Calculated properties

crystal, system, method, remark, result
antipolar orthorhombic (Pbca) Hf0.5Zr0.5O2 with Fe on 6.25% of the cation sites and compensating vacancies on 1.56% of the O sites, "stress-free, one quasi-random Hf15Zr15Fe2O63 cell", PBEsol, not checked against measurements, calculated VBM–CBM gap (counting any defect levels) 1.0 eV
gas-phase reaction Pt(MeCp)Me3 + HF → PtMe3F + MeCpH, -, ωB97M-V//PBE0-D3(BJ), not checked against measurements, "reaction enthalpy change, ΔH_rxn (298 K) 131.6 kJ mol⁻¹; reaction Gibbs free energy at 298 K and 1 bar 116 kJ mol⁻¹; reaction Gibbs free energy at 500 K and 1 bar 105 kJ mol⁻¹; reaction Gibbs free energy at 700 K and 1 bar 95 kJ mol⁻¹"